Computed values

| crystal | system | method | remark | shortest bond from adsorbate Zr to surface O [Å] |
|---|---|---|---|---|
| ZrCl4 on O-precovered W(110) (half monolayer, threefold hollows, 2×1 periodicity) | associative (non-dissociative) adsorption at 0.88 nm⁻² | vdW-DF2 | at best metastable, as a reacted form is lower in r2SCAN+rVV10 | 2.19 |